TiHfSi₄ (100) surface (space group Pmma), thickness t = 9.0 Å; r2SCAN+SOC; electron work function 4.49 eV
Au₄Si (110) surface (space group I4̄2m), thickness t = 15.9 Å; r2SCAN+SOC; electron work function 4.51 eV
Mg3Sc3Pd2Au (space group P-62m), (10-10) surface, 6.2 Å film; PBEsol; electron work function 3.45 eV
Cu₂Pt₂Co (101̄1) surface (space group R3̄m), thickness t = 9.2 Å; r2SCAN; electron work function 4.96 eV